Computed values

The reaction P-O + HBr → P-Br + H-O of one molecule with one P-O bond in P-doped amorphous SiO2 (PSG) with eight Si atoms for every P atom (simulation cell Si32P4O74) (at a representative 1.56 Å P–O bond, attacked P coordinated by 4 O, leaving O by 1 P and 1 Si, P–O–Si angle 127°) was studied in r2SCAN on r2SCAN+rVV10 geometries (remark: barely checked against measurements; the glass is a bond-switching model; other bonds change too; probably about 0.2 eV too low, to judge by coupled cluster on molecules; the highest of 2 saddles; a higher saddle may lie on the way), where its relative TS energy ΔE_TS (w.r.t. the gas-phase reactant and guest-free glass) equals 2.66 eV and its E_a (from the molecule's lowest state next to the bond) equals 2.57 eV.
Within r2SCAN+rVV10, the reaction B-O + HCl → B-Cl + H-O of one molecule with one B-O bond in BSG dielectric containing four boron atoms per 15 silicon atoms (represented by Si30B8O72) (at a representative 1.37 Å B–O bond, attacked B coordinated by 3 O, leaving O by 1 B and 1 Si, B–O–Si angle 131°) (remark: barely checked against measurements; the glass is a bond-switching model; probably about 0.2 eV too low, to judge by coupled cluster on molecules; the highest of 2 saddles) is found to have a relative TS energy ΔE_TS (w.r.t. the gas-phase reactant and guest-free glass) of 0.81 eV and an E_a (from the molecule's lowest state next to the bond) of 1.02 eV.
Within HSE06-D3(BJ)//r2SCAN+rVV10, the etch step (*Ge)2GeCl2 + Cl(g) → (*Ge)GeCl3 + *Ge• (Cl• breaking the Ge-Ge back bond; once the site has reacted with 1 HCl) on Ge(111), with one H on each top Ge atom (1.25 nm² cell) (remark: this method missed its lab check on barriers; a barrierless path may exist; its electronic state is in doubt; semilocal DFT tends to lower or remove radicals' barriers; without the halogen atom's spin-orbit coupling) is found to have a relative energy of the transition state, with the separated reactants as zero of -1.43 eV.
The reaction Nb-O + H2S → Nb-SH + H-O of one molecule with one Nb-O bond in Nb2O5 glass (representative scissile bond of 2.01 Å, attacked Nb center 5-fold coordinated by O, departing O 2-fold by Nb with a bond angle of 141°) was studied in r2SCAN+rVV10 (remark: barely checked against measurements; a learned potential made the glass; probably about 0.2 eV too low, to judge by coupled cluster on molecules; the search is unsure in glasses with a metal; the attacked bond doesn't fully break), where its relative TS energy ΔE_TS (w.r.t. the gas-phase reactant and guest-free glass) equals 0.97 eV.
The reaction Si-C + H2S → Si-SH + H-C of one molecule with one Si-C bond in amorphous SiOCN with 11% H (modelled as Si40O40N18C10H14) (at one 2.03 Å bond picked for a low transition state, with the attacked Si bonded to 1 O, 1 N and 2 C, and the leaving C to 4 Si at angles of 99°, 115° and 116° to the bond) was studied in r2SCAN+rVV10 (remark: barely checked against measurements; the glass is a bond-switching model; probably about 0.2 eV too low, to judge by coupled cluster on molecules; the highest of 2 saddles), where its relative TS energy ΔE_TS (w.r.t. the gas-phase reactant and guest-free glass) equals 1.39 eV and its E_a (from the molecule's lowest state next to the bond) equals 1.95 eV.
The reaction Si-O + H2S → Si-SH + H-O of one molecule with one Si-O bond in amorphous SiO2 with one OH group per six Si atoms (Si36O75H6 model) (attack on Si bonded to 4 O, cleaving one 1.61 Å bond to O that bridges 2 Si at 141°, site chosen for low product energy) was studied in rev-vdW-DF2 on r2SCAN+rVV10 geometries (remark: barely checked against measurements; the glass is a bond-switching model; probably about 0.2 eV too low, to judge by coupled cluster on molecules), where its relative TS energy ΔE_TS (w.r.t. the gas-phase reactant and guest-free glass) equals 1.29 eV and its E_a (from the molecule's lowest state next to the bond) equals 1.50 eV.
Within HSE06-D3(BJ)//r2SCAN+rVV10, the etch step Cl(g) → Cl (on the site's own Si), with the surface's Ge-Si parted (the first reaction of Cl• near the Si-Si back bond of (*Ge)(*Si)SiCl2; once the site has reacted with 1 Cl2; Ge in place of one of the site's Si neighbours) on Si(100)-2×1 with the dangling bond of every dimer atom saturated by one Cl (cell area 1.18 nm²) (remark: this method missed its lab check on barriers; another bond may react more easily; includes the strain of a crowded layer; its electronic state is in doubt; semilocal DFT tends to lower or remove radicals' barriers; without the halogen atom's spin-orbit coupling) is found to have a transition-state energy minus the sum of the isolated reactant energies of -0.17 eV.
The reaction C=C + HBr → C(Br)-CH of one molecule with one C=C bond in amorphous hydrogenated carbon (a-C:H) containing 36 at.% hydrogen (C96H54 model) (at one 1.34 Å bond picked as typical, with the attacked C bonded to 1 H and 2 C, and the double bond's other C to 3 C at angles of 114° and 123° to the bond) was studied in r2SCAN on r2SCAN+rVV10 geometries (remark: barely checked against measurements; the glass is a bond-switching model; probably about 0.2 eV too low, to judge by coupled cluster on molecules; the highest of 2 saddles), where its relative TS energy ΔE_TS (w.r.t. the gas-phase reactant and guest-free glass) equals 1.99 eV.